First-principles data

[HSE06@PBE] NaMgAs (101) surface in P4/nmm, 11.2 Å thick: calculated smallest direct gap = 1.105 eV